Computed values

Q: What does r2SCAN+rVV10 give for the reaction O-H* + Ta(NtBu)(NEt2)3 → O-Ta(NtBu)(NEt2)2* + HNEt2 (first ligand exchange) on amorphous Ta2O5 surface with an OH density of 4.7 nm⁻² (1.27 nm² supercell) (remark: one patch of a glass that a learned potential made)?
A: The formed Ta-O bond length in the final state (FS) is 1.98 angstrom.